Simulation summary

According to optB88-vdW, Sc2InGaSe6 [P-3m1] has a formation energy of -1.0 eV atom⁻¹. According to DFT-LDA, GaBN2 [P-62m] (remark: doubtful: it includes the strain energy of another functional's geometry) has a formation energy of -0.8 eV atom⁻¹. According to r2SCAN meta-GGA, Zr2MoSnTe8 [P2/m] (remark: doubtful: it includes the strain energy of another functional's geometry) has a formation energy of -0.6 eV atom⁻¹. At the LAK level, ordered SnS0.5Se0.5 [R-3m] (R-3m site ordering, fraction of unlike pairs = 25%) (remark: doubtful: it includes the strain energy of another functional's geometry) shows a formation energy of -0.3 eV atom⁻¹. According to DFT (PBE), ordered Sn0.25Ge0.125Si0.625 [R3m] has a formation energy of 0.2 eV atom⁻¹. According to DFT-LDA, ordered Sc0.5Al0.5N [P3m1] (remark: doubtful: it includes the strain energy of another functional's geometry) has a formation energy of -1.8 eV atom⁻¹. According to DFT (PBE), Pb2ZrSnO6 [P4/mmm] has a formation energy of -1.9 eV atom⁻¹. According to DFT (PBEsol), Mg4As2S [P3m1] (P3m1 site ordering, fraction of unlike pairs = 25%) has a formation energy of -0.5 eV atom⁻¹. According to DFT-LDA, ZrTi3Si4 [Pmmm] has a formation energy of -0.6 eV atom⁻¹. At the SCAN level, MoVP2 [Imm2] (remark: doubtful: it includes the strain energy of another functional's geometry) shows a formation energy of -0.8 eV atom⁻¹. According to TPSS, Ge3C [P3m1] (remark: doubtful: it includes the strain energy of another functional's geometry) has a formation energy of 1.0 eV atom⁻¹. According to DFT (PBEsol), a sheet of Ga2BiSb3Te9 has a formation energy of -0.1 eV atom⁻¹. According to DFT (PBE), Ta3GeS4O [P-6m2] has a formation energy of -0.4 eV atom⁻¹. At the DFT (PBE) level, MgAl2HfO6 [Pmma] (Pmma site ordering, fraction of unlike pairs = 33%) shows a formation energy of -3.0 eV atom⁻¹. At the PBE+D3(BJ) level, TiSSe [P3m1] shows a formation energy of -1.3 eV atom⁻¹. At the rev-vdW-DF2 level, TiMoSe4 [P-3m1] shows a formation energy of -0.8 eV atom⁻¹. At the DFT-LDA level, GaCCl [P-3m1] shows a formation energy of -0.2 eV atom⁻¹. According to MACE-MPA-0+D3(BJ) (machine-learned potential), CdZnGa4O8 [F-43m] has a formation energy of -1.9 eV atom⁻¹. At the DFT (PBEsol) level, Mn6RuPd [P-6m2] shows a formation energy of 0.0 eV atom⁻¹. According to DFT (PBE), PbIBr [P4/nmm] has a formation energy of -0.8 eV atom⁻¹. At the r2SCAN meta-GGA level, Ba2ZrFeO6 [Fm-3m] (remark: doubtful: it includes the strain energy of another functional's geometry) shows a formation energy of -2.9 eV atom⁻¹. At the PBE+rVV10L level, In3SbSe3Te3 [Pm] (remark: doubtful: it includes the strain energy of another functional's geometry) shows a formation energy of -0.3 eV atom⁻¹. According to DFT (PBE), GaAl6As6P [R3m] has a formation energy of -0.5 eV atom⁻¹. According to PBE+U, CaCr2As2O10 [Fddd] has a formation energy of -2.1 eV atom⁻¹.